Simulation summary

* Sr2BiNbO6 (Pmm2), at 4 GPa: PBEsol maximum first-shell bond length around strontium 2.501 angstrom, relative change in volume ΔV/V_0 -5.853 %